Calculations on the reaction PhMe* → cyclo[C(CH2)CHCHCHCHCH]* + H* on Mo(110) with harmonic transition-state theory on RPBE//rev-vdW-DF2 yield a log10 of the forward rate constant in s⁻¹ (200 °C) of 10.4, a log10 of the forward rate constant in s⁻¹ (300 °C) of 10.9, a log10 of the forward rate constant in s⁻¹ (400 °C) of 11.2, a log10 of the backward rate constant in s⁻¹ (300 °C, per site at unit coverages) of 5.6 and a log10 of the reaction probability per collision from the gas (300 °C) of -0.5.
Calculations on the reaction TiBr4* + Si* → TiBr3* + SiBr* on Si-terminated C54-TiSi2(111) precovered with 8.8 Si per nm² (surface cell area 1.36 nm²) with harmonic transition-state theory on RPBE//rev-vdW-DF2 (remark: may be too fast, as any rise to the separated fragments isn't counted) yield a log10 of the forward rate constant in s⁻¹ (200 °C, per site at unit coverages) of 1.1, a log10 of the forward rate constant in s⁻¹ (300 °C, per site at unit coverages) of 3.0 and a log10 of the forward rate constant in s⁻¹ (400 °C, per site at unit coverages) of 4.4.
Calculations on the reaction Ir(cyclo[CCH2CH2CHCHCH2CH2CH])(MeCp)* → Ir(MeCp)* + cyclo[CCH2CH2CHCHCH2CH2CH]* on Ir(111) with harmonic transition-state theory on rev-vdW-DF2 (remark: this method missed its lab check on barriers; only an estimate, as no saddle converged) yield a log10 of the forward rate constant in s⁻¹ (200 °C) of -4.5, a log10 of the forward rate constant in s⁻¹ (300 °C) of -1.2, a log10 of the forward rate constant in s⁻¹ (400 °C) of 1.1 and a log10 of the backward rate constant in s⁻¹ (300 °C, per site at unit coverages) of -2.5.
Calculations on splitting of CH₂C(O)CHCCHC* into co-products CCHCCHCO* and CH₂* on the (111) face of rhodium with harmonic transition-state theory on rev-vdW-DF2 (remark: this method missed its lab check on barriers) yield a log10 of the forward rate constant in s⁻¹ (200 °C) of 2.5, a log10 of the forward rate constant in s⁻¹ (300 °C) of 4.4, a log10 of the forward rate constant in s⁻¹ (400 °C) of 5.8 and a log10 of the backward rate constant in s⁻¹ (300 °C, per site at unit coverages) of 4.6.